DFT results

compound	system	theory	remark	activation energy of the vacancy hop relative to that of Ru itself (difference in barriers minus vacancy binding) [eV]
Re_Ru substitutional defect in amorphous Ru80P20	average over sites	DFT (r2SCAN)	this method missed its lab check; a learned potential made the glass; sites were chosen for an easy hop of the host's atom	0.23